CaPbMn2F8 (No. 65) by r2SCAN+U -> energy above hull 69 meV/atom, density 4.55 g/cm³, formation energy with spin-orbit coupling -3.084 eV/atom
KTlGe2Cl6 (No. 15) by r2SCAN+rVV10 -> formation energy -1.29 eV/atom
Au5GaBi (P4/mmm) by r2SCAN -> nearest neighbours (Au–Au) 2.88 Å, nearest neighbours (Au–Ga) 2.88 Å, nearest neighbours (Au–Bi) 3.02 Å
Zr4Fe7Si6 (No. 229) by r2SCAN -> electrons per atom (filled shells, Zr 4d) 3.3, band centre from the Fermi level (filled shells, Zr 4d) -2.61 eV, electrons per atom (filled shells, Fe 3d) 6.8, band centre from the Fermi level (filled shells, Fe 3d) -2.23 eV, electrons per atom (filled shells, Si 3p) 3.0, band centre from the Fermi level (filled shells, Si 3p) -3.60 eV
ZnInSbF6 (No. 143) by r2SCAN+rVV10 -> shear modulus 8.3 GPa, Young's modulus 21.9 GPa, Poisson ratio 0.32, density 4.76 g/cm³, hydrostatic bulk modulus 9.7 GPa, universal anisotropy index 6.7
K4In2S5 (P-1) by r2SCAN+rVV10 -> formation energy -1.23 eV/atom
Rb2TcI6 (No. 225) by r2SCAN+rVV10 -> formation energy -0.93 eV/atom
cesium tetrafluorooxovanadate(V) (CsVOF4) (No. 62) by r2SCAN -> hole mass (along a) 7.2 m_e, hole mass (along b) 18 m_e